Simulation summary

the orthorhombic Y3AsS2 (100) surface in Immm (7.9-Å-thick slab) was studied in HSEsol, where its calculated bandgap equals 0.00 eV.

Substitutional P on the Sb site (6-fold site) in a sheet of Bi2Sb2S3Se3 (on 1 of 12 sublattice sites) was studied in DFT-LDA (remark: doubtful: it includes the strain energy of another functional's geometry), where its substitution energy equals 0.36 eV.

Within PET-OMat-S (machine-learned potential), orthorhombic Ti11PbAu4 in Immm (closely spaced impurity pair) is found to have a pair interaction energy E_int (negative values indicate attraction) of 0.453 eV.

the monoclinic Li8Pb3 (110) surface in C2/m (8.1-Å-thick slab) was studied in HISS, where its electronic DOS in a window of about ±0.2 eV centered on the Fermi energy equals 0.354 states/eV per atom.